First-principles data

At the r²SCAN+rVV10 level, adsorbed CH4 on the hydroxylated (001) surface of monoclinic ZrO2, with 7.5 bridging OH groups per nm² (intact molecule, surface coverage 0.93 nm^-2) shows a min. nonbonded d(H···Zr), H in adsorbate, Zr in surface of 3.11 Å and a largest Δr(C–H) upon adsorption of 0.005 Å.